Simulation summary

According to HSE06, an O vacancy near the SiO2/Si0.75Ge0.25(001) interface, with Si0.75Ge0.25 strained to Si (0.9 Å into the Si0.75Ge0.25 from interface 1, total charge 0, reaction: among the atoms of Si-Si + NH3, a step that breaks N-H and forms Si-H) (remark: one path at one site in one model; a more direct path may be much lower; not checked against measurements) has an energy at the top of the minimum-energy path relative to the unreacted neutral site and isolated NH3 of 0.36 eV.